First-principles data

formula  case  method  remark  result
an O vacancy holding one H in amorphous Ga-Sn oxide (Ga:Sn = 1:1)  Fermi level at the conduction band minimum, against ½O2 and ½H2  HSE06 (relaxed in HSE06)  a learned potential made the glass; not checked against measurements  standard deviation of the formation energy over sites, charge state +1 0.34 eV
an O vacancy in amorphous In-W-Zn oxide (In:W:Zn = 3:1:2)  Fermi level at the conduction band minimum, against ½O2  HSE  a learned potential made the glass; not checked against measurements; single trapped electrons weren't searched, and may be lower in hybrids; some of its traps are shallow in r2SCAN, and may ionise in a larger cell; at some sites another trap is over 1 eV lower  standard deviation of the formation energy over sites, charge state 0 0.46 eV
H interstitial in amorphous In-Ga-Sn-O (In:Ga:Sn = 4:1:1)  EF at the CBM, referenced to ½H2  DD-PBE0  a learned potential made the glass; not checked against measurements; some of its traps are shallow in r2SCAN, and may ionise in a larger cell  standard deviation of the formation energy over sites, charge state -1 0.62 eV
oxygen vacancy (V_O) in amorphous indium tin oxide with In:Sn = 5:1  EF at the CBM, referenced to ½O2  r²SCAN  a learned potential made the glass; not checked against measurements; some of its traps are shallow in r2SCAN, and may ionise in a larger cell; at some sites another trap is over 1 eV lower  standard deviation of the formation energy over sites, charge state 0 0.83 eV
an O vacancy in amorphous In-Si oxide (In:Si = 5:1)  Fermi level at the conduction band minimum, against ½O2  r²SCAN  a learned potential made the glass; not checked against measurements; some of its traps are shallow in r2SCAN, and may ionise in a larger cell  standard deviation of the formation energy over sites, charge state 0 0.67 eV
interstitial fluorine in amorphous gallium zinc oxide (Ga:Zn = 2:1)  EF at the CBM, referenced to ½F2  HISS  a learned potential made the glass; not checked against measurements  standard deviation of the formation energy over sites, charge state -1 0.37 eV
Cl on O's site in amorphous Ga-Zn oxide (Ga:Zn = 1:2)  Fermi level at the conduction band minimum, against ½Cl2 and ½O2  HISS  a learned potential made the glass; not checked against measurements  standard deviation of the formation energy over sites, charge state +1 0.45 eV
O-vacancy defect in a-In-Sn-Zn-O of metal composition In:Sn:Zn = 3:1:2 (atomic)  EF at the CBM, referenced to ½O2  DD-PBE0  a learned potential made the glass; not checked against measurements  standard deviation of the formation energy over sites, charge state +2 0.53 eV
interstitial chlorine in amorphous indium gallium oxide (In:Ga = 1:5)  EF at the CBM, referenced to ½Cl2  HISS  a learned potential made the glass; not checked against measurements  standard deviation of the formation energy over sites, charge state -1 0.47 eV
an O vacancy in amorphous In-Al-Zn oxide (In:Al:Zn = 3:1:2)  Fermi level at the conduction band minimum, against ½O2  HISS  a learned potential made the glass; not checked against measurements; some of its traps are shallow in r2SCAN, and may ionise in a larger cell  standard deviation of the formation energy over sites, charge state 0 0.87 eV